DFT results

Q: What does r2SCAN-L give for Hf2Ti2N in Cmmm (remark: doubtful: it includes the strain energy of another functional's geometry)?
A: The mixing energy relative to Ti4N and Hf4N in the Cmmm structure is 6.136 meV per atom.